Simulation summary

With DFT-r2SCAN, we obtain for Rh₅In₆ (Immm, orthorhombic) an ε2 at 3 eV excluding the intraband (Drude) term of 9.2 and an ε2 at 5 eV excluding the intraband (Drude) term of 8.7.